{"compound": "trigonal NiCuAl", "space_group": "P3m1", "method": "MACE-MPA-0 (machine-learned potential)", "remark": "without LO-TO splitting", "ω_max(Γ) [cm^-1]": 310}